Crystal; Functional; Remark; s.d. of the 0/-2 charge transition level (CTL) among sites beside voids [eV]; s.d. of the 0/-1 charge transition level (CTL) among sites beside voids [eV]; s.d. of the -1/-2 charge transition level (CTL) among sites beside voids [eV]
interstitial O₂ molecule in a-GaZnO with Ga:Zn = 1:5; HISS; "a learned potential made the glass; not checked against measurements, and a related check on crystals missed"; 0.20; 0.22; 0.27